DFT results

- orthorhombic Ga2Ru (space group Fddd), -2% (100) biaxial strain: HSE06 mean atomic volume 13.6 Å³/atom
- orthorhombic CaMg2O4V (space group Cmmm): r2SCAN+SOC (remark: not the ground state) magnetization M 0.37 μ_B/atom
- hexagonal Al2CoSi (space group P6_3/mmc): PBEsol (remark: without LO-TO splitting) maximum zone-center phonon frequency (no LO-TO splitting) 416 cm^-1
- tetragonal CMn4P (space group I422): HSE06 (remark: doubtful: it relaxed to a cell whose proportions differ from the given one's by over 8%) computed band gap E_g 0.00 eV
- monoclinic S3SeSnZr (space group Cm): r2SCAN+D3(BJ) mean atomic volume 24.0 Å³/atom
- rhombohedral Br6MnPt (space group R-3): LDA computed band gap E_g 0.72 eV
- tetragonal I3Li2Tl (space group P-4m2): PET-MAD-S 1.6 (machine-learned potential) formation energy per atom -1.29 eV per atom
- CuAu-I-type MnPt, uniaxially strained by -1.6% along [001]: r2SCAN strain-induced change in total energy 1.428 meV atom⁻¹, longitudinal stress in uniaxial tension (+) or compression (−) -1.698 GPa